| Compound | Space group | System | Functional | γ_surf [J/m^2] |
|---|---|---|---|---|
| Ga4AlAs5 | Imm2, No. 44 | (100) face, slab thickness = 6.0 Å | PET-OMAD-S (machine-learned potential) | 0.7 |
| rock-salt MgS | Fm-3m | (001) surface, 15.7 Å film | PET-OMAD-S (machine-learned potential) | 0.4 |